Computed values

Formula; Space group; Functional; Result
hexagonal Na6CrS4; P6_3mc; SOGGA; "DOS within ~0.4 eV of E_F 0.361 states/eV per atom; electron spin polarization in an energy window around E_F 99.98 %; max. atomic spin moment m_s 3.363 μB"
tetragonal TaPt2Al2Ge; I4/mmm; HISS+SOC; DOS within ~0.4 eV of E_F 0.297 states/eV per atom